First-principles data

- K2CrSnBr6 in P21/c: r2SCAN+U+rVV10 mean Bader charge on potassium atoms 0.85 e, mean Bader charge on chromium atoms 1.30 e, mean Bader charge on tin atoms 1.20 e, mean Bader charge on bromine atoms -0.70 e